Simulation summary

When the Zr-H pair (Zr_Hf–H_i) in monoclinic HfO2 [P21/c, No. 14] (total magnetic moment 0 μB for q = +1 and 1 μB for q = 0) is calculated with HISS (remark: one charge is never the lowest (negative U)), the offset ΔQ of the potential energy curve minima for charge states +1 and 0 is 1.80 amu^½ Å and the maximum displacement of any atom between the q = +1 and q = 0 geometries is 0.17 Å.